CuCoRhS4 in P4122 / r²SCAN / closest Co–S contact distance 2.25 Å / closest Cu–S contact distance 2.26 Å / closest Rh–S contact distance 2.34 Å